DFT results

According to r2SCAN+rVV10, Al<sub>0.54</sub>Hf<sub>0.46</sub>O<sub>1.32</sub>N<sub>0.27</sub> glass (remark: a learned potential made the glass; this method failed its lab check; its conductivities tend to be low) has a Allen-Feldman thermal conductivity (100 K) of 0.354 W/(m K), a Allen-Feldman thermal conductivity (150 K) of 0.529 W/(m K), a Allen-Feldman thermal conductivity (200 K) of 0.669 W/(m K), a Allen-Feldman thermal conductivity (250 K) of 0.776 W/(m K), a Allen-Feldman thermal conductivity (400 K) of 0.960 W/(m K) and a Allen-Feldman thermal conductivity (500 K) of 1.02 W/(m K).
At the r2SCAN+rVV10 level, amorphous Ge28Se55Te17 (remark: a learned potential made the glass) shows a harmonic heat capacity (100 K) of 0.203 J/(g K), a harmonic heat capacity (150 K) of 0.241 J/(g K), a harmonic heat capacity (200 K) of 0.260 J/(g K), a harmonic heat capacity (250 K) of 0.271 J/(g K), a harmonic heat capacity (300 K) of 0.277 J/(g K) and a harmonic heat capacity (400 K) of 0.283 J/(g K).
At the HSE06 level, an arsenic-for-silicon substitution (As<sub>Si</sub>) in Hf<sub>16.67</sub>O<sub>66.67</sub>Si<sub>16.67</sub> glass (mean over sites) (remark: this method missed its lab check; a learned potential made the glass) shows a vertical level above valence band (charge 0 to +1) of 0.40 eV, a vertical level below conduction band (charge 0 to +1) of 5.54 eV, a vertical level above valence band (charge 0 to -1) of 4.06 eV, a vertical level below conduction band (charge 0 to -1) of 1.88 eV, a vertical level above valence band (charge -1 to 0) of 0.43 eV and a vertical level below conduction band (charge -1 to 0) of 5.51 eV.
At the r2SCAN+rVV10 level, HfO<sub>2</sub>-La<sub>2</sub>O<sub>3</sub>-Al<sub>2</sub>O<sub>3</sub> glass (molar ratio 86.4:8:5.7) (remark: a learned potential made the glass) shows a mean Born charge (Al) of 2.98 e, a mean Born charge (Hf) of 4.91 e, a mean Born charge (La) of 4.26 e and a mean Born charge (O) of -2.46 e.
At the r2SCAN+rVV10 level, amorphous Hf77Al15Zr8 oxynitride with 22% N (remark: a learned potential made the glass) shows a mean Born charge (Al) of 3.01 e, a mean Born charge (Hf) of 4.93 e, a mean Born charge (N) of -3.10 e, a mean Born charge (O) of -2.56 e and a mean Born charge (Zr) of 5.07 e.
According to r2SCAN with HSE06's shift, Zr<sub>0.53</sub>Y<sub>0.33</sub>Hf<sub>0.14</sub>O<sub>1.25</sub>N<sub>0.39</sub> glass (remark: a learned potential made the glass) has a calculated Tauc gap of 3.636 eV and a refractive index at 633 nm of 2.266.
At the r2SCAN+rVV10 level, amorphous In42Zn35Ga23 oxide (remark: a learned potential made the glass) shows a harmonic heat capacity (500 K) of 0.487 J/(g K) and a harmonic heat capacity (600 K) of 0.501 J/(g K).
According to r2SCAN with HSE06's shift, amorphous Si75Ba25 oxynitride with 53% N (remark: a learned potential made the glass) has a calculated Tauc gap of 4.507 eV and a refractive index at 633 nm of 1.833.
According to r2SCAN+rVV10, Se<sub>55</sub>Ge<sub>28</sub>Sb<sub>17</sub> glass (remark: a learned potential made the glass; this method failed its lab check; its conductivities tend to be low) has a Allen-Feldman thermal conductivity (600 K) of 0.170 W/(m K).
According to r2SCAN+rVV10, In<sub>0.95</sub>Sn<sub>0.05</sub>O<sub>1.525</sub> glass (remark: a learned potential made the glass) has a mean Born charge (In) of 3.27 e, a mean Born charge (O) of -2.17 e and a mean Born charge (Sn) of 3.98 e.
According to r2SCAN with HSE06's shift, Al<sub>2</sub>O<sub>3</sub>-HfO<sub>2</sub>-TiO<sub>2</sub> glass (molar ratio 29.9:35.1:35.1) (remark: a learned potential made the glass) has a calculated Tauc gap of 4.226 eV and a refractive index at 633 nm of 2.007.
At the r2SCAN+rVV10 level, Al<sub>0.5</sub>Hf<sub>0.5</sub>O<sub>0.7</sub>N<sub>0.7</sub> glass (remark: a learned potential made the glass) shows a density of 6.93 g/cm³.